DFT results

formula; space group; system; theory; remark; density of states within about 0.2 eV of the Fermi level [states/eV per atom]
HfMoN2; P-6m2, No. 187; -1% (0001) biaxial strain; BLYP; -; 0.631
PbZn2PSb; P4mm, No. 99; -; SCAN; doubtful; 0.393